Relaxed structures from a DFT study of these cases:
- an O vacancy with added H near the interface of amorphous La2O3 on amorphous SiO2
- an O vacancy near the interface of amorphous La2O3 on amorphous SiO2

They can include metastable forms and reference structures, such as a clean host or a free molecule. Learned potentials proposed many of the starting structures, and made any amorphous part.

A periodic cell (HLa36O123Si35, charge +1), relaxed in r2SCAN:
195
Lattice="11 0 0 0 11 0 0 0 26.0342" pbc="T T T"
La 4.888 10.499 0.114
O 4.685 5.836 0.27
O 5.809 8.183 0.301
La 1.331 0.919 0.413
O 0.912 8.213 0.385
O 7.4 10.917 0.624
O 2.712 3.427 0.733
O 9.964 0.504 0.824
La 8.698 3.057 0.781
O 0.12 3.373 0.915
La 10.249 6.502 0.91
O 2.97 10.495 1.116
La 2.739 7.024 1.427
O 5.93 3.24 1.531
O 8.643 5.019 2.183
La 7.292 9.042 2.465
O 5.331 10.623 2.475
O 0.82 6.088 2.594
O 9.553 8.313 2.56
La 6.211 5.366 2.73
O 1.342 1.175 2.894
O 8.531 2.098 2.868
La 2.319 3.854 3.156
O 3.877 5.634 3.195
La 10.105 0.2 3.273
O 2.579 8.318 3.33
La 6.353 1.603 3.373
La 3.026 10.571 3.488
O 6.318 7.537 3.905
La 0.222 7.652 4.212
La 9.357 4.129 4.308
O 8.086 10.293 4.352
O 6.777 4.016 4.455
O 3.472 2.529 4.682
O 0.61 10.075 4.873
O 10.147 1.836 4.964
O 0.854 4.049 4.995
La 4.062 7.441 5.086
O 9.362 6.229 5.493
O 6.266 1.421 5.657
La 1.284 1.736 5.65
O 3.467 9.923 5.854
La 7.723 8.341 5.981
O 1.662 7.416 6.134
La 5.232 3.508 6.202
La 8.455 1.008 6.344
O 3.985 5.57 6.505
O 5.618 8.088 6.838
La 1.739 5.168 6.926
La 1.484 9.6 7.047
O 8.82 3.099 7.512
O 7.547 10.275 7.511
O 1.648 2.788 7.64
La 5.099 10.443 7.601
O 10.658 0.332 7.696
La 8.883 5.621 7.875
O 6.502 4.918 8.045
O 8.891 7.896 8.011
O 5.171 2.006 8.263
O 0.082 5.16 8.596
O 2.862 10.807 8.607
La 5.047 6.653 8.741
La 10.616 2.584 9.001
O 3.173 4.938 9.225
La 9.355 9.884 9.167
La 7.09 2.959 9.256
La 3.142 2.199 9.366
O 5.081 9.022 9.607
O 8.875 1.332 10.008
H 3.585 4.698 10.081
O 8.68 4.573 10.177
O 0.257 9.011 10.512
La 1.026 5.643 10.59
O 1.117 3.368 10.737
La 2.625 9.767 10.794
O 6.035 6.468 11.089
O 2.632 0.996 11.243
O 8.438 9.798 11.382
O 6.498 2.353 11.523
O 4.09 3.681 11.499
La 6.279 8.776 11.548
La 8.01 5.325 12.148
La 8.491 1.1 12.225
Si 5.34 3.087 12.368
O 4.867 10.455 12.396
O 10.629 6.231 12.638
La 10.268 8.789 12.622
La 1.974 2.506 12.716
La 4.301 5.995 12.862
O 10.951 1.399 13.008
O 1.896 5.039 13.142
O 1.55 9.624 13.077
O 5.952 4.362 13.158
O 8.792 3.324 13.257
O 8.172 7.593 13.309
O 4.613 2.006 13.376
Si 4.747 0.394 13.676
Si 0.539 5.606 13.84
O 5.676 7.615 13.863
O 9.48 10.626 14.042
O 3.347 0.14 14.466
Si 10.572 0.734 14.45
Si 2.053 10.152 14.501
O 6.103 0.276 14.601
Si 7.135 7.711 14.559
Si 9.431 3.443 14.725
O 10.738 4.442 14.654
O 0.928 6.79 14.925
O 0.882 0.081 15.19
O 9.934 2 15.301
O 3.504 6.326 15.42
O 2.49 8.864 15.398
O 7.33 9.088 15.401
O 7.457 6.527 15.635
O 8.278 4.044 15.713
Si 2.204 7.331 15.76
Si 6.701 10.48 15.893
O 5.639 4.759 16.172
Si 7.245 5.11 16.36
Si 4.229 5.402 16.61
O 7.803 0.37 16.687
O 5.461 10.215 16.902
O 3.11 4.287 16.966
O 2.064 7.285 17.374
O 0.95 2.901 17.73
O 4.467 6.401 17.863
Si 8.27 1.13 18.032
O 7.582 5.148 17.958
O 9.879 1.327 18.11
O 7.543 2.571 18.194
Si 2.36 3.538 18.192
Si 3.317 7.421 18.414
Si 5.174 9.87 18.446
O 3.89 8.907 18.513
O 3.379 2.378 18.656
Si 10.734 2.546 18.749
O 9.735 3.819 18.924
Si 8.114 3.928 18.887
O 6.495 9.149 19.098
O 4.822 0.229 19.257
O 7.86 0.326 19.363
O 1.945 4.555 19.396
Si 3.754 1.3 19.796
O 2.852 6.958 19.866
Si 7.576 9.911 20.047
O 0.364 2.167 20.203
O 2.423 0.519 20.285
O 9.008 9.187 20.315
O 7.584 4.069 20.413
Si 2.501 5.542 20.547
O 4.395 2.161 21.022
Si 1.085 1.001 21.073
O 3.856 4.831 21.067
O 0.022 10.801 21.174
O 0.33 8.21 21.262
Si 10.245 9.407 21.366
O 6.789 10.166 21.434
O 1.495 5.93 21.77
Si 4.385 3.541 21.858
Si 7.432 3.838 21.997
Si 1.339 7.477 22.302
O 2.874 8.068 22.321
O 5.856 3.866 22.412
O 1.605 1.552 22.509
O 7.998 2.388 22.491
O 8.124 5.038 22.818
O 9.569 9.428 22.826
Si 6.29 10.1 22.935
O 3.458 3.37 23.183
O 4.752 9.666 23.187
Si 3.861 8.351 23.55
O 6.365 0.566 23.627
Si 2.414 2.22 23.742
O 0.82 7.763 23.807
O 7.17 9.034 23.768
Si 7.552 1.673 23.888
O 4.858 7.151 23.967
Si 8.75 8.73 24
O 8.989 7.152 24.098
Si 8.311 5.682 24.288
O 8.798 0.874 24.569
O 1.292 3.017 24.637
O 3.32 1.367 24.777
O 0.934 10.341 24.77
O 6.997 2.739 24.939
O 3.022 8.68 24.914
O 6.872 5.942 25.041
Si 1.315 8.829 24.993
O 9.233 4.887 25.299
Si 5.579 6.867 25.422
O 9.147 9.348 25.443
La 4.859 3.554 25.625
O 1.345 5.536 25.884
Si 8.825 10.891 25.904
Si 1.322 3.957 26.026

A periodic cell (HLa36O123Si35, charge +3), relaxed in r2SCAN:
195
Lattice="11 0 0 0 11 0 0 0 26.0342" pbc="T T T"
O 0.731 8.15 0.214
O 5.792 8.212 0.282
La 1.308 0.683 0.373
O 4.581 5.921 0.45
O 7.36 10.885 0.578
La 8.715 2.89 0.718
O 2.712 3.234 0.722
La 10.362 6.185 0.662
O 9.918 0.451 0.793
O 0.058 3.457 0.917
O 2.957 10.096 1.06
La 2.646 7.34 1.267
O 5.602 3.363 1.794
O 8.735 5.021 2.08
O 0.846 6.241 2.448
La 7.225 9.12 2.447
O 5.335 10.677 2.407
O 1.279 0.88 2.73
O 8.534 2.104 2.833
La 6.508 5.361 2.96
La 3.008 3.71 3.083
O 9.492 8.713 3.054
La 10.075 0.123 3.288
O 2.786 8.142 3.4
La 3.091 10.528 3.414
La 6.306 1.551 3.478
La 9.837 4.042 4.009
O 6.381 7.628 4.012
O 3.689 1.943 4.246
O 4.473 5.169 4.236
La 0.331 7.682 4.199
O 7.799 10.593 4.365
O 1.334 3.799 4.683
O 7.321 4.175 4.697
O 10.292 1.867 4.971
O 0.692 10.093 4.952
La 4.155 7.448 5.259
La 1.484 1.66 5.549
O 10.285 5.819 5.531
O 6.215 1.59 5.825
O 3.551 10.043 5.806
La 7.685 8.695 5.961
La 5.504 3.892 6.241
O 1.841 7.524 6.169
La 8.51 1.274 6.33
La 1.61 5.191 6.629
O 5.649 8.273 6.98
La 1.573 9.656 7.042
O 3.939 5.618 7.137
La 5.131 10.91 7.304
O 1.817 2.877 7.512
O 7.579 10.508 7.529
O 8.941 3.178 7.643
O 10.759 0.388 7.745
La 9.083 5.7 7.671
O 9.111 8.055 7.664
O 6.715 5.103 7.951
O 5.319 2.337 8.326
O 3.063 0.03 8.53
O 0.219 5.197 8.471
La 5.188 6.731 8.783
La 10.806 2.579 8.951
La 9.418 9.958 9.115
La 3.267 2.379 9.348
La 7.279 3.173 9.357
O 9.014 1.46 10.045
O 4.564 8.714 10.097
O 8.88 4.896 10.208
H 3.525 7.5 10.46
O 0.268 8.909 10.466
O 1.226 3.561 10.642
La 0.76 5.783 10.605
O 3.03 6.644 10.62
La 2.634 9.951 10.8
O 2.553 1.138 11.138
O 6.136 6.515 11.133
O 8.44 9.833 11.31
O 4.154 3.701 11.439
O 6.564 2.402 11.549
La 6.305 8.84 11.699
La 8.553 1.159 12.23
La 8.047 5.415 12.239
Si 5.368 3.115 12.363
O 4.787 10.522 12.355
La 10.248 8.828 12.625
La 1.978 2.636 12.678
La 4.281 5.99 12.698
O 10.527 6.279 12.729
O 0.054 1.392 13.029
O 1.592 9.565 13.049
O 1.835 5.127 13.068
O 8.867 3.357 13.24
O 5.924 4.408 13.165
O 8.118 7.7 13.319
O 4.601 2.044 13.355
Si 4.706 0.433 13.668
O 5.629 7.664 13.82
Si 0.515 5.641 13.87
O 9.482 10.658 13.987
O 3.297 0.178 14.434
Si 10.608 0.721 14.453
Si 2.067 10.108 14.491
O 6.065 0.246 14.566
Si 7.068 7.729 14.579
Si 9.468 3.442 14.733
O 10.789 4.429 14.677
O 0.933 6.825 14.919
O 0.852 10.96 15.194
O 9.956 1.985 15.286
O 2.582 8.824 15.35
O 3.504 6.247 15.372
O 7.254 9.078 15.453
O 7.398 6.481 15.564
O 8.294 4.039 15.687
Si 2.249 7.3 15.738
Si 6.623 10.486 15.907
O 5.635 4.676 16.143
Si 7.223 5.074 16.338
Si 4.211 5.303 16.568
O 7.732 0.371 16.684
O 3.094 4.17 16.893
O 5.357 10.249 16.881
O 2.077 7.238 17.34
O 0.911 2.795 17.689
O 4.446 6.29 17.829
O 7.573 5.139 17.93
Si 8.205 1.118 18.04
O 9.815 1.284 18.11
Si 2.324 3.444 18.128
O 7.497 2.569 18.175
Si 3.319 7.328 18.396
Si 5.122 9.829 18.422
O 3.888 8.812 18.495
O 3.336 2.308 18.663
Si 10.695 2.496 18.732
O 9.71 3.784 18.898
Si 8.09 3.915 18.869
O 6.481 9.125 19.003
O 4.75 0.147 19.285
O 1.885 4.503 19.28
O 7.774 0.327 19.375
Si 3.667 1.212 19.802
O 2.853 6.851 19.842
Si 7.529 9.872 19.993
O 0.317 2.127 20.194
O 8.971 9.168 20.242
O 2.323 0.428 20.253
O 7.552 4.043 20.397
Si 2.405 5.44 20.479
Si 1.011 0.945 21.065
O 4.28 2.039 21.068
O 3.676 4.679 21.108
O 0.328 8.214 21.138
O 10.909 10.787 21.227
Si 10.19 9.352 21.312
O 6.724 10.04 21.388
O 1.343 5.851 21.643
Si 4.274 3.424 21.891
Si 7.324 3.829 21.969
Si 1.271 7.395 22.169
O 2.834 7.907 22.269
O 5.752 3.818 22.37
O 1.581 1.484 22.491
O 7.894 2.409 22.547
O 7.933 5.081 22.793
O 9.498 9.216 22.767
Si 6.231 9.983 22.885
O 4.694 9.541 23.171
O 3.447 3.231 23.29
Si 3.789 8.225 23.509
O 6.321 0.449 23.587
O 0.698 7.653 23.667
O 7.102 8.919 23.737
Si 2.385 2.059 23.766
Si 7.436 1.617 23.889
O 4.774 7.053 24.04
Si 8.676 8.624 23.988
Si 8.152 5.59 24.3
O 8.877 7.051 24.271
O 8.736 0.883 24.56
O 0.818 10.266 24.623
O 1.25 2.809 24.699
O 3.262 1.138 24.776
O 2.871 8.572 24.814
Si 1.173 8.747 24.811
O 6.813 2.58 25.02
O 6.732 5.807 25.137
O 9.097 4.68 25.189
O 9.094 9.319 25.39
Si 5.503 6.849 25.504
La 4.836 3.658 25.692
O 1.462 5.389 25.785
Si 8.782 10.85 25.852
Si 1.349 3.817 26.029
La 4.871 10.504 26.031

A periodic cell (HLa36O123Si35, charge +2, net moment 1 μB), relaxed in r2SCAN:
195
Lattice="11 0 0 0 11 0 0 0 26.0342" pbc="T T T"
La 4.904 10.501 0.084
O 4.706 5.839 0.291
O 5.83 8.183 0.306
La 1.353 0.915 0.398
O 0.925 8.212 0.383
O 7.423 10.923 0.631
O 2.739 3.43 0.724
O 9.985 0.509 0.818
La 8.723 3.05 0.755
O 0.146 3.385 0.922
La 10.275 6.494 0.884
O 2.993 10.486 1.11
La 2.759 7.049 1.413
O 5.943 3.241 1.528
O 8.661 5.021 2.173
La 7.309 9.04 2.441
O 5.356 10.621 2.466
O 0.846 6.095 2.588
O 9.581 8.327 2.58
La 6.225 5.358 2.71
O 1.367 1.185 2.907
O 8.56 2.105 2.862
La 2.331 3.88 3.123
O 3.899 5.643 3.224
La 10.128 0.202 3.26
La 6.383 1.596 3.343
O 2.602 8.316 3.342
La 3.062 10.575 3.468
O 6.336 7.541 3.91
La 0.237 7.651 4.197
La 9.371 4.126 4.271
O 6.803 4.004 4.45
O 8.106 10.297 4.351
O 3.485 2.561 4.676
O 0.631 10.085 4.869
O 10.164 1.844 4.968
O 0.87 4.067 4.985
La 4.081 7.433 5.074
O 9.371 6.257 5.485
La 1.315 1.769 5.608
O 6.257 1.39 5.654
O 3.499 9.943 5.846
La 7.741 8.329 5.942
La 5.24 3.481 6.169
O 1.68 7.443 6.191
La 8.457 0.992 6.322
O 4.011 5.573 6.575
O 5.635 8.097 6.826
La 1.741 5.177 6.92
La 1.494 9.639 7.008
O 8.825 3.065 7.532
O 7.557 10.284 7.541
O 1.714 2.808 7.634
La 5.111 10.448 7.571
O 10.675 0.304 7.709
La 8.887 5.595 7.837
O 6.525 4.9 8.044
O 8.8 7.858 8.04
O 5.18 2.01 8.268
O 0.07 5.137 8.559
O 2.889 10.821 8.607
La 5.111 6.629 8.677
La 10.642 2.546 8.974
La 9.364 9.84 9.149
La 7.117 2.941 9.258
La 3.155 2.159 9.365
O 3.048 5.338 9.385
O 4.941 8.941 9.642
O 8.908 1.321 10.021
H 3.48 4.824 10.098
O 8.697 4.611 10.199
O 0.313 8.785 10.473
La 0.873 5.675 10.599
O 1.09 3.4 10.719
La 2.662 9.758 10.802
O 5.979 6.463 11.115
O 2.554 0.963 11.216
O 8.453 9.762 11.347
O 4.088 3.639 11.406
O 6.506 2.337 11.519
La 6.285 8.757 11.55
La 8.502 1.086 12.228
La 7.982 5.301 12.174
Si 5.312 3.058 12.324
O 4.833 10.427 12.367
La 10.26 8.744 12.618
La 1.934 2.517 12.692
O 10.566 6.196 12.694
La 4.289 5.989 12.857
O 10.951 1.375 13.013
O 5.89 4.333 13.143
O 1.877 5.051 13.103
O 1.529 9.598 13.056
O 4.568 1.977 13.318
O 8.796 3.309 13.252
O 8.137 7.6 13.282
Si 4.72 0.371 13.652
O 5.655 7.618 13.844
Si 0.529 5.573 13.858
O 9.478 10.588 14.011
O 3.322 0.116 14.44
Si 10.564 0.694 14.449
Si 7.114 7.712 14.55
Si 2.038 10.116 14.486
O 6.078 0.26 14.572
Si 9.436 3.41 14.725
O 10.779 4.363 14.65
O 0.924 6.75 14.939
O 0.864 0.028 15.188
O 9.904 1.952 15.291
O 3.508 6.291 15.409
O 2.496 8.823 15.359
O 7.311 9.089 15.385
O 7.445 6.514 15.605
O 8.293 4.046 15.698
Si 2.211 7.298 15.758
Si 6.678 10.48 15.883
O 5.648 4.74 16.164
Si 7.25 5.102 16.353
Si 4.238 5.379 16.613
O 7.779 0.373 16.673
O 5.439 10.209 16.887
O 3.116 4.27 16.969
O 2.079 7.272 17.369
O 0.951 2.889 17.722
O 7.595 5.147 17.946
O 4.479 6.391 17.852
Si 8.261 1.127 18.022
O 9.872 1.321 18.092
O 7.54 2.572 18.185
Si 2.36 3.522 18.195
Si 3.329 7.408 18.413
Si 5.176 9.862 18.439
O 3.897 8.895 18.515
O 3.379 2.366 18.662
Si 10.734 2.532 18.741
O 9.739 3.807 18.92
Si 8.119 3.925 18.881
O 6.507 9.145 19.073
O 4.83 0.22 19.253
O 7.86 0.322 19.356
O 1.944 4.541 19.395
Si 3.762 1.288 19.799
O 2.861 6.941 19.862
Si 7.583 9.901 20.033
O 0.368 2.149 20.191
O 2.435 0.505 20.292
O 9.017 9.184 20.307
O 7.586 4.072 20.406
Si 2.505 5.528 20.545
O 4.409 2.147 21.024
Si 1.092 0.99 21.07
O 3.862 4.816 21.062
O 0.03 10.792 21.178
O 0.34 8.201 21.259
Si 10.254 9.397 21.359
O 6.789 10.139 21.422
O 1.506 5.92 21.772
Si 4.397 3.531 21.853
Si 7.439 3.84 21.99
Si 1.35 7.469 22.296
O 2.888 8.057 22.324
O 5.866 3.862 22.415
O 1.61 1.552 22.506
O 8.012 2.392 22.487
O 8.128 5.042 22.815
O 9.578 9.414 22.822
Si 6.304 10.087 22.927
O 3.474 3.362 23.185
O 4.766 9.657 23.203
O 6.386 0.554 23.618
Si 3.874 8.338 23.551
Si 2.425 2.214 23.734
O 0.831 7.759 23.804
O 7.182 9.024 23.77
Si 7.566 1.668 23.877
O 4.871 7.14 23.978
Si 8.762 8.724 24
O 9.004 7.146 24.123
Si 8.322 5.676 24.286
O 8.815 0.879 24.569
O 1.306 3.011 24.639
O 3.33 1.358 24.773
O 0.949 10.338 24.771
O 7.007 2.727 24.937
O 3.034 8.67 24.917
Si 1.328 8.824 24.985
O 6.887 5.929 25.054
O 9.251 4.875 25.29
Si 5.598 6.865 25.429
O 9.16 9.349 25.443
La 4.88 3.563 25.599
O 1.369 5.539 25.882
Si 8.844 10.894 25.899
Si 1.345 3.958 26.019

A periodic cell (HLa36O123Si35, charge +1), relaxed in r2SCAN:
195
Lattice="11 0 0 0 11 0 0 0 26.0342" pbc="T T T"
O 4.506 5.808 0.01
La 4.908 10.469 0.021
Si 1.346 3.893 0.086
O 5.716 8.114 0.267
O 0.907 8.208 0.306
La 1.329 0.84 0.45
O 7.396 10.852 0.561
O 9.952 0.462 0.816
La 8.701 2.992 0.779
O 2.722 3.355 0.84
O 0.099 3.306 0.942
La 10.323 6.449 0.885
O 3.02 10.392 1.065
La 2.789 7.12 1.361
O 6.009 3.31 1.581
O 8.764 5.014 2.176
O 5.386 10.631 2.432
La 7.259 9.054 2.472
O 0.878 6.14 2.594
O 9.548 8.439 2.651
La 6.449 5.375 2.799
O 1.272 0.88 2.9
O 8.555 2.049 2.881
O 4.107 5.853 2.938
La 10.056 0.066 3.284
La 2.757 3.964 3.27
La 6.31 1.617 3.444
O 2.623 8.336 3.388
La 3.163 10.617 3.434
O 6.411 7.551 4.028
O 3.838 2.221 4.241
La 9.703 3.976 4.167
La 0.24 7.651 4.241
O 7.922 10.324 4.395
O 6.859 4.019 4.528
O 1.045 3.772 4.804
O 10.202 1.749 5.021
La 4.015 7.287 4.982
O 0.346 9.944 5.049
La 1.384 1.609 5.586
O 9.992 5.831 5.613
O 3.627 5.079 5.654
O 6.226 1.386 5.794
O 3.215 10.422 5.904
La 7.483 8.51 6.063
La 5.285 3.514 6.227
O 1.798 7.472 6.175
La 8.453 1.016 6.359
La 1.497 5.175 6.785
O 5.345 8.157 6.872
La 1.413 9.61 7.087
O 1.629 2.779 7.578
O 8.713 3.063 7.585
O 7.438 10.325 7.612
La 4.954 10.633 7.573
O 10.595 0.312 7.786
La 8.816 5.582 7.771
O 8.853 7.898 7.865
O 6.313 4.973 7.986
O 5.088 2.055 8.32
O 10.918 5.07 8.593
O 2.832 10.886 8.693
O 2.841 5.619 8.876
La 4.893 6.709 8.906
La 10.605 2.575 8.976
La 9.326 9.849 9.144
La 7.035 2.982 9.302
La 3.084 2.345 9.405
O 4.89 9.02 9.768
O 8.867 1.371 10.056
O 8.458 4.682 10.155
La 1.144 5.752 10.424
O 0.29 8.856 10.446
O 1.142 3.445 10.683
La 2.707 9.854 10.811
O 5.955 6.548 11.156
H 3.073 7.249 11.213
O 2.61 1.073 11.26
O 8.45 9.781 11.353
O 4.107 3.696 11.483
O 6.47 2.292 11.564
La 6.29 8.836 11.612
La 8.495 1.104 12.237
La 8.017 5.356 12.177
Si 5.321 3.075 12.377
O 4.803 10.469 12.416
O 10.6 6.248 12.636
La 10.296 8.764 12.582
La 1.931 2.591 12.705
La 4.317 5.991 12.846
O 10.977 1.368 13.002
O 1.922 5.112 13.068
O 1.57 9.593 13.078
O 8.826 3.337 13.224
O 5.954 4.35 13.161
O 8.153 7.644 13.301
O 4.564 2.025 13.405
Si 4.711 0.414 13.699
Si 0.555 5.616 13.788
O 5.665 7.662 13.871
O 9.485 10.6 14.017
Si 10.58 0.7 14.438
O 3.335 0.127 14.51
Si 2.055 10.12 14.512
O 6.099 0.281 14.577
O 10.826 4.381 14.579
Si 7.128 7.742 14.564
Si 9.478 3.436 14.69
O 0.942 6.764 14.912
O 0.865 0.025 15.199
O 9.938 1.981 15.271
O 3.523 6.274 15.402
O 2.514 8.822 15.387
O 7.323 9.107 15.422
O 7.458 6.537 15.611
O 8.348 4.084 15.677
Si 2.225 7.287 15.749
Si 6.697 10.509 15.888
O 5.684 4.734 16.151
Si 7.284 5.115 16.339
Si 4.266 5.361 16.595
O 7.812 0.403 16.657
O 5.456 10.271 16.898
O 3.159 4.234 16.955
O 2.094 7.233 17.361
O 0.976 2.868 17.722
O 4.507 6.371 17.834
O 7.628 5.163 17.935
Si 8.278 1.148 18.012
O 9.888 1.323 18.113
O 7.568 2.598 18.163
Si 2.386 3.506 18.184
Si 3.355 7.385 18.391
Si 5.178 9.865 18.431
O 3.912 8.878 18.465
O 3.392 2.351 18.68
Si 10.757 2.536 18.75
O 9.769 3.82 18.908
Si 8.149 3.943 18.873
O 6.511 9.145 19.054
O 4.81 0.19 19.285
O 7.83 0.345 19.331
O 1.959 4.549 19.358
Si 3.751 1.27 19.824
O 2.915 6.922 19.848
Si 7.588 9.915 20.002
O 0.38 2.167 20.209
O 9.035 9.215 20.238
O 2.414 0.498 20.308
O 7.618 4.074 20.398
Si 2.513 5.518 20.526
Si 1.086 1.003 21.101
O 4.397 2.119 21.051
O 3.832 4.776 21.08
O 0.336 8.222 21.186
O 0.008 10.817 21.204
Si 10.244 9.407 21.325
O 6.821 10.138 21.402
O 1.487 5.934 21.72
Si 4.389 3.505 21.881
Si 7.445 3.834 21.982
Si 1.338 7.487 22.23
O 2.865 8.095 22.237
O 5.87 3.856 22.381
O 1.617 1.561 22.531
O 8.015 2.387 22.482
O 8.127 5.027 22.817
O 9.538 9.364 22.767
Si 6.298 10.102 22.895
O 4.744 9.701 23.113
O 3.493 3.331 23.226
Si 3.867 8.369 23.455
O 6.375 0.568 23.58
O 0.812 7.763 23.734
Si 2.439 2.186 23.784
O 4.912 7.199 23.825
O 7.158 9.046 23.766
Si 7.559 1.667 23.874
Si 8.736 8.702 23.973
O 8.958 7.126 24.103
Si 8.284 5.656 24.298
O 8.806 0.865 24.552
O 1.34 2.97 24.71
O 0.95 10.345 24.716
O 3.351 1.314 24.799
O 3.023 8.66 24.825
O 6.989 2.711 24.939
Si 1.316 8.827 24.917
O 6.832 5.906 25.029
O 9.205 4.864 25.314
Si 5.514 6.837 25.317
O 9.181 9.327 25.395
La 4.861 3.536 25.686
O 1.356 5.472 25.941
Si 8.833 10.857 25.87

A periodic cell (HLa36O123Si35, charge +2, net moment 1 μB), relaxed in r2SCAN:
195
Lattice="11 0 0 0 11 0 0 0 26.0342" pbc="T T T"
La 4.846 10.514 0.042
O 0.717 8.13 0.243
O 5.783 8.218 0.28
La 1.293 0.7 0.393
O 4.604 5.911 0.482
O 7.34 10.896 0.568
O 2.696 3.218 0.734
La 10.355 6.152 0.722
O 9.903 0.445 0.796
La 8.665 2.894 0.75
O 0.042 3.451 0.898
O 2.928 10.118 1.086
La 2.634 7.319 1.315
O 5.679 3.304 1.728
O 8.709 4.993 2.113
La 7.2 9.108 2.439
O 5.317 10.665 2.427
O 0.84 6.225 2.486
O 1.276 0.928 2.736
O 8.53 2.068 2.837
La 6.424 5.334 2.925
La 2.88 3.631 3.134
O 9.456 8.685 3.1
La 10.063 0.113 3.296
O 2.765 8.149 3.408
La 6.315 1.534 3.534
La 3.053 10.533 3.466
O 6.35 7.592 3.945
La 9.721 4.003 4.111
O 4.388 5.13 4.189
O 3.663 1.926 4.325
La 0.28 7.656 4.254
O 7.792 10.59 4.358
O 7.209 4.076 4.628
O 1.251 3.751 4.745
O 0.713 10.091 4.932
O 10.239 1.805 4.976
La 4.141 7.441 5.265
O 10.235 5.785 5.566
La 1.397 1.619 5.667
O 3.537 9.958 5.836
O 6.223 1.539 5.872
La 7.747 8.695 5.906
La 5.447 3.848 6.229
O 1.825 7.488 6.155
La 8.522 1.235 6.409
La 1.594 5.179 6.648
O 5.692 8.233 6.924
O 3.935 5.606 7.133
La 1.47 9.591 7.067
O 9.501 8.227 7.307
La 5.1 10.806 7.34
O 7.571 10.434 7.545
O 1.763 2.902 7.568
O 8.992 3.244 7.55
O 10.755 0.443 7.684
La 9.111 5.815 7.753
O 6.747 5.092 7.895
O 5.255 2.336 8.302
O 3.002 0.004 8.52
O 0.234 5.285 8.519
La 5.264 6.732 8.758
La 10.75 2.669 9.002
La 9.426 9.913 9.09
La 7.266 3.141 9.274
La 3.24 2.359 9.358
O 8.968 1.438 9.951
O 4.643 8.755 9.973
O 8.906 4.666 10.175
O 0.336 9.003 10.395
H 3.63 7.571 10.464
La 0.844 5.826 10.649
O 1.264 3.587 10.66
O 3.029 6.816 10.74
La 2.655 9.925 10.773
O 6.059 6.455 11.149
O 2.583 1.117 11.165
O 8.481 9.932 11.34
O 6.58 2.442 11.495
O 4.149 3.706 11.453
La 6.386 8.81 11.598
La 8.067 5.421 12.134
La 8.568 1.193 12.178
Si 5.392 3.128 12.344
O 4.884 10.506 12.314
La 10.236 8.839 12.566
La 2.023 2.634 12.686
La 4.312 6.001 12.734
O 10.56 6.281 12.73
O 0.05 1.443 12.991
O 1.588 9.553 13.033
O 1.853 5.12 13.111
O 8.868 3.401 13.231
O 5.956 4.401 13.169
O 4.653 2.026 13.326
O 8.139 7.7 13.299
Si 4.758 0.412 13.623
O 5.65 7.693 13.806
Si 0.524 5.645 13.889
O 9.514 10.671 13.959
O 3.337 0.152 14.37
Si 10.621 0.752 14.411
Si 2.078 10.121 14.456
O 6.088 0.244 14.569
Si 7.089 7.737 14.554
Si 9.462 3.462 14.723
O 10.778 4.454 14.707
O 0.937 6.83 14.944
O 0.893 0.028 15.146
O 9.955 1.999 15.262
O 3.514 6.287 15.399
O 2.562 8.855 15.362
O 7.29 9.075 15.45
O 7.404 6.489 15.553
O 8.285 4.03 15.698
Si 2.246 7.329 15.751
Si 6.639 10.474 15.898
O 5.63 4.698 16.153
Si 7.226 5.085 16.327
Si 4.211 5.328 16.582
O 7.727 0.362 16.706
O 3.089 4.196 16.897
O 5.364 10.219 16.866
O 2.078 7.268 17.357
O 0.912 2.804 17.69
O 7.574 5.146 17.925
O 4.441 6.298 17.859
Si 8.204 1.119 18.049
O 9.816 1.289 18.111
Si 2.32 3.464 18.128
O 7.497 2.571 18.186
Si 3.316 7.342 18.415
Si 5.131 9.834 18.412
O 3.895 8.822 18.524
O 3.336 2.331 18.662
Si 10.695 2.501 18.73
O 9.713 3.79 18.895
Si 8.092 3.925 18.864
O 6.491 9.139 19.002
O 4.758 0.167 19.254
O 1.874 4.519 19.283
O 7.786 0.338 19.397
Si 3.674 1.224 19.788
O 2.84 6.864 19.858
Si 7.528 9.881 20.007
O 2.331 0.438 20.241
O 0.319 2.129 20.192
O 8.966 9.171 20.262
O 7.565 4.059 20.396
Si 2.397 5.448 20.487
Si 1.019 0.947 21.06
O 4.291 2.044 21.055
O 3.669 4.679 21.103
O 0.32 8.209 21.16
O 10.921 10.784 21.219
Si 10.19 9.356 21.329
O 6.703 10.036 21.391
O 1.339 5.851 21.659
Si 4.279 3.427 21.883
Si 7.331 3.829 21.967
Si 1.264 7.393 22.195
O 2.825 7.905 22.292
O 5.755 3.83 22.35
O 1.587 1.479 22.488
O 7.89 2.398 22.527
O 7.943 5.069 22.803
O 9.502 9.237 22.785
Si 6.221 9.977 22.895
O 4.687 9.532 23.187
O 3.453 3.224 23.278
Si 3.778 8.222 23.538
O 6.317 0.447 23.583
O 0.692 7.648 23.691
O 7.101 8.907 23.727
Si 2.387 2.059 23.766
Si 7.435 1.615 23.879
Si 8.674 8.623 23.995
O 4.754 7.039 24.06
Si 8.157 5.591 24.31
O 8.884 7.051 24.258
O 8.73 0.877 24.551
O 1.254 2.823 24.686
O 0.806 10.254 24.651
O 3.258 1.141 24.779
O 2.862 8.57 24.842
Si 1.162 8.736 24.847
O 6.812 2.595 24.99
O 6.736 5.82 25.136
O 9.092 4.684 25.209
O 9.073 9.317 25.401
Si 5.5 6.845 25.518
La 4.828 3.641 25.706
O 1.466 5.388 25.806
Si 8.766 10.854 25.853
Si 1.343 3.814 26.03
